Simulation summary

| formula | space group | method | mean spins with what they induce (Ni) [μB] |
|---|---|---|---|
| GaNiDy3Se7 | P6_3 | r²SCAN | 1.9 |